Simulation summary

Q: What does r²SCAN on r²SCAN+rVV10 geometries give for a surface Si atom (bonded to 4 Ni and Si, and to N of the adsorbate; 0.1 Å above the adsorbate-free surface's top heavy atom; one of 2 alike) beside intact adsorbed ZrCp(NMe2)3 on pristine (010) facet of Pnma NiSi (smallest lattice constant b) (adsorption density 0.44 nm⁻²) (remark: the thin slab distorts; the surface is metastable, as it has a lower form; partly dissociated, with a bond stretched by over 18%)?
A: The Bader charge on Si in the ground state is 0.86 e and the QTAIM charge of Si in the presence of the core hole, including the hole's charge is 0.12 e.